First-principles data

niobium diselenide (NbSe2), sheet, +2.4% in-plane biaxial strain
functional: SevenNet-0 (machine-learned potential)
frequency of the lowest Γ-point optical mode (negative values denote imaginary frequencies): 99.29 cm^-1

SnGe2Si3N8 [Pm, monoclinic], at a pressure of 10 GPa
functional: r2SCAN
frequency of the lowest Γ-point optical mode (negative values denote imaginary frequencies): 78.16 cm^-1
average high-frequency dielectric constant: 4.584
long-wavelength index of refraction (isotropic average): 2.141

W3TiSi5 [Cm, monoclinic]
functional: SevenNet-l3i5 (machine-learned potential)
frequency of the lowest Γ-point optical mode (negative values denote imaginary frequencies): 81.03 cm^-1

ordered AlSb0.25P0.75 [P-43m, cubic], +2% strain along [001], no Poisson relaxation
functional: PBEsol
frequency of the lowest Γ-point optical mode (negative values denote imaginary frequencies): 99.19 cm^-1